LuInO3 (space group R-3c) by SevenNet-0 (machine-learned potential) -> formation energy -2.53 eV/atom